Simulation summary

YMg2Pt3 [P4/mmm]
functional: r²SCAN
lightness (L*): 84
colour parameter a*: 0.00
CIELAB b*: 7
C*: 7

Fr2CdSn [Cmcm]
functional: r²SCAN
cell volume per atom: 48.9 Å3/atom

Ce3CuGeS7 [P6_3]
functional: r²SCAN
average QTAIM charge of Ce: 1.91 e
average QTAIM charge of Cu: 0.40 e
average QTAIM charge of Ge: 1.43 e
average QTAIM charge of S: -1.08 e

SrRh3Ga2 [P6/mmm]
functional: r²SCAN
ρλ product along the least favorable axis: 24.0 ×10⁻¹⁶ Ω m²